Computed values

With ωB97M(2) with measured sublimation enthalpies and rev-vdW-DF2's formation energy of the solid, we obtain for the reaction CoH(PF3)4(g) + 2 SiH2Cl2(g) → CoSi2(s) + 4 PF3(g) + 1/2 H2(g) + 4 HCl(g) (remark: the same calculation in ωB97M-V missed its lab check) an enthalpy of reaction at 298 K of 5.42 eV.